Crystal	Space group	Case	Method	Result
rhombohedral ordered Ge<sub>0.375</sub>Si<sub>0.625</sub>	R3m, rhombohedral	-1.6% uniaxial strain along [0001]	hybrid DFT (HSE06)	lowest optical phonon at the zone centre (negative if imaginary) 63.97 cm⁻¹
AlPO4	Cmcm	-	DFT (r2SCAN)	lowest optical phonon at the zone centre (negative if imaginary) 229.1 cm⁻¹; mean lattice thermal conductivity at 300 K 18.17 W/(m K); mean lattice thermal conductivity at 300 K with a single isotope of each element 18.19 W/(m K)
Heusler HfRh<sub>2</sub>Al	-	-	optB88-vdW	lowest optical phonon at the zone centre (negative if imaginary) 152.6 cm⁻¹
In2AlNAs2	P3m1	-	SevenNet-l3i5 (machine-learned potential)	lowest optical phonon at the zone centre (negative if imaginary) 42.05 cm⁻¹